Simulation summary

PBEsol gives amorphous Ta72C18N10 (melt-quenched) (remark: a learned potential made the glass) an electronic DOS N(ε_F) per atom of 0.53 states/(eV atom).